DFT results

| Compound | Case | Theory | Remark | Coverage-induced shift of the proposed path's energy maximum (vs. clean surface, gas-phase reference) [eV] |
|---|---|---|---|---|
| BH3* → BH2* + H* on acac-precovered Ir(111) (3.1 acac/nm²) | 1.61 nm² cell, acac: acetylacetonate | optB88-vdW//rev-vdW-DF2 | the same calculation in rev-vdW-DF2 missed its lab check on clean surfaces' barriers; the layer has a lower arrangement that the search missed; the search may have missed a lower arrangement of the layer; no saddle was found on the path; the clean surface's cell may differ in width; the clean surface's value is doubtful; further bonds break past the saddle; the top lies below the separated reactants or products | 0.43 |
| reaction AlH3(N(CH3)3)* → AlH3* + N(CH3)3* on Al/Co-terminated CoAl(110) precovered with 6.6 Cl per nm² | lateral cell area: 0.91 nm² | r²SCAN+rVV10//rev-vdW-DF2 | the same calculation in rev-vdW-DF2 missed its lab check on clean surfaces' barriers; the clean surface was searched harder than the layer; no saddle was found on the path; the slab's lower magnetic state isn't used | 1.06 |
| the reaction Mo((CH3)3CN)2Cl2* → Mo((CH3)3CN)2Cl* + Cl* on Mo(110) precovered with 24.0 B per nm² | 1.75 nm² cell | rev-vdW-DF2 | this method missed its lab check on clean surfaces' barriers; the barrier may be far too high, as the path may not begin at the reactant's lowest pose; the search may have missed a lower arrangement of the layer; no saddle was found on the path; the clean surface's value is doubtful | 2.92 |
| Cl loss from SiHCl3* to give SiHCl2* and Cl* on the Si-terminated (112) facet of tetragonal-phase MoSi2 already carrying 19.4 Mo adatoms per nm² | lateral cell area: 1.24 nm² | optB88-vdW//rev-vdW-DF2 | the same calculation in rev-vdW-DF2 missed its lab check on clean surfaces' barriers; no saddle was found on the path; it binds differently on the clean surface; further bonds break past the saddle | -1.08 |